DFT results

Rb6Ag3Cr3Se2Cl16 [P1], distant pair by PBEsol+U (remark: doubtful: the run may have ended in a false, metastable or unconverged electronic or spin state) → total spin moment ms of the cell 11 μ_B
Ga4Al3AsSb6 [P1], neutral Ga vacancy (site 3 of 4), 42-atom cell by AM05 (remark: doubtful: the moment doesn't fit the electron count, so bands are partly filled on this k-mesh) → total spin moment ms of the cell 1.119 μ_B, largest local magnetic moment (spin contribution) 0.194 μ_B
CaTlI3, cadmium on the thallium site (Cd_Tl) in a sheet, substituted fraction x = 1/6 by r2SCAN → total spin moment ms of the cell 1 μ_B, largest local magnetic moment (spin contribution) 0.427 μ_B
Mn2Cr3FeO8 [R-3m], neutral oxygen vacancy (V_O) (next to 3 Cr and 1 Mn), 28 atoms/cell by r2SCAN → total spin moment ms of the cell 8 μ_B, largest local magnetic moment (spin contribution) 4.157 μ_B
Ga2AlN3 [Pm], neutral gallium vacancy (V_Ga) (site 4 of 4), 48 atoms/cell by r2SCAN+D3(BJ) → total spin moment ms of the cell 3 μ_B, largest local magnetic moment (spin contribution) 0.581 μ_B
K2LiGaAs2 [Cmce], zinc on the gallium site (Zn_Ga), substituted fraction x = 1/4 by r2SCAN+rVV10 (remark: doubtful) → total spin moment ms of the cell 0.500 μ_B, largest local magnetic moment (spin contribution) 0.045 μ_B
Ra2TeF2 [I4/mmm], arsenic on the tellurium site (As_Te), substituted fraction x = 1/5 by HSE06 → total spin moment ms of the cell 1 μ_B, largest local magnetic moment (spin contribution) 0.709 μ_B
Ta3Nb4Fe [P4/mmm], neutral niobium vacancy (V_Nb) (8-fold site), 32 atoms/cell by r2SCAN (remark: doubtful) → total spin moment ms of the cell 3.051 μ_B
Mg2Cd3S4Se [R3m], Mn substituting for Cd (site 3 of 3), 8.33% Mn by PBEsol → total spin moment ms of the cell 5 μ_B, largest local magnetic moment (spin contribution) 4.162 μ_B
Fe3Ge [Pm-3m], Ru substituting for Ge, 1 in 8 by r2SCAN (remark: doubtful: the k-mesh, or the interpolation on it, may be too coarse) → total spin moment ms of the cell 62.72 μ_B
Ba3Ru2NiO9 [P-3m1], rhenium on the ruthenium site (Re_Ru), substituted fraction x = 1/4 by LDA+U (remark: not the ground state; doubtful: the moment doesn't fit the electron count, so bands are partly filled on this k-mesh) → total spin moment ms of the cell 7.984 μ_B, largest local magnetic moment (spin contribution) 1.722 μ_B
KTe3O6F [R-3], neutral fluorine vacancy (V_F), 44 atoms/cell by PBEsol (remark: doubtful: the moment doesn't fit the electron count, so bands are partly filled on this k-mesh) → total spin moment ms of the cell 0.556 μ_B, largest local magnetic moment (spin contribution) 0.019 μ_B
AgC2N3 [Pnma], arsenic on the carbon site (As_C) (site 2 of 2), substituted fraction x = 1/16 by PBEsol+SOC → total spin moment ms of the cell 1.002 μ_B, largest local magnetic moment (spin contribution) 0.360 μ_B, highest atom-resolved orbital moment mL in absolute value 0.034 μ_B
tetragonal BaWO4, copper on the tungsten site (Cu_W), x_Cu = 25% by optB86b-vdW+U → total spin moment ms of the cell 5 μ_B, largest local magnetic moment (spin contribution) 0.986 μ_B
CaLaFeSnO6 [Pc], Cl substituting for O (site 6 of 6), 1 in 24 by r2SCAN (remark: not the ground state) → total spin moment ms of the cell 19 μ_B, largest local magnetic moment (spin contribution) 4.024 μ_B
Mn2FeC6N6 [P-31m], neutral Mn vacancy, 30-atom cell by SCAN+rVV10 → total spin moment ms of the cell 3 μ_B, largest local magnetic moment (spin contribution) 4.427 μ_B